DFT results

compound; case; functional; remark; initial-state average ICOHP of the back bonds to Ir left unbroken, for surface Ir that gains 1 added Cl neighbours [eV]; avg. ICOHP (Ir–Ir back bonds, intact), after modification, surface Ir bound to 1 added Cl [eV]
initially bare Ir(100), after adsorbing 0.9 Cl per nm²; 1.18 nm² cell; r2SCAN+rVV10; from a provisional projection; -1.62; -1.47